DFT results

compound  space group  method  result
monoclinic CsTe2V  No. 15  PET-OMat-S (machine-learned potential)  cell volume per atom 41.9 Å³ per atom
triclinic HgIn2SeTe3  No. 1  PBEsol  v_t (polycrystal) 1.485 km s⁻¹; θ_D^el 153.6 K